Simulation summary

F-decorated O vacancy near the interface of amorphous SiO2 on amorphous InGaZnO4 (interface model 2), 1.8 angstroms inside the SiO2 (amorphous) from interface 2
functional: r2SCAN
remark: one site in one model; not checked against measurements
defect passivation energy, F2 molecule reference, mid-gap Fermi level of amorphous InGaZnO4 (negative = energy released): -4.42 eV
energy of reaction for passivation from HF with 1/2 H2 given off, Fermi energy at midgap of amorphous InGaZnO4 (negative = exothermic): -1.60 eV

an O vacancy with added F near the interface of amorphous Al2O3 on amorphous InGaZn4O7, 5.2 Å into the amorphous Al2O3 from interface 1
functional: r2SCAN
remark: one site in one model; a nearby site is lower; a lower state of another sort isn't counted; includes a wider rearrangement of the stack; a lower structure may be missing; not checked against measurements
defect passivation energy, F2 molecule reference, mid-gap Fermi level of amorphous InGaZn4O7 (negative = energy released): -3.52 eV
energy of reaction for passivation from HF with 1/2 H2 given off, Fermi energy at midgap of amorphous InGaZn4O7 (negative = exothermic): -0.71 eV

Si dangling bond (backed by three O) with added F near the interface of SiO2 on Si(001) (model 3), 3.6 angstroms inside the SiO2 (amorphous) from interface 2
functional: r2SCAN
remark: one site in one model; the site was built around H, so may be tight; a lower structure may be missing; not checked against measurements
passivation energy E_pass vs. molecular F2 (EF = Ev + Eg/2 of Si, exothermic if negative): -6.18 eV
ΔE_rxn for passivation (HF in, 1/2 H2 out, EF at Si midgap, neg. = exothermic): -3.36 eV

an O vacancy with added F near the interface of amorphous Al2O3 on bixbyite In2O3(001), 5.2 Å into the amorphous Al2O3 from interface 1
functional: HSE06
remark: one site in one model; a nearby site is lower; a lower state of another sort isn't counted; a lower structure may be missing; includes a wider rearrangement of the stack; not checked against measurements
passivation reaction energy Er w.r.t. molecular F2, with the Fermi level midway between the VBM and CBM of In2O3 in the bixbyite structure (negative values exothermic): -5.39 eV
passivation reaction energy (negative if exothermic) from HF, releasing 1/2 H2 (Fermi level at mid-gap of bixbyite In2O3): -2.49 eV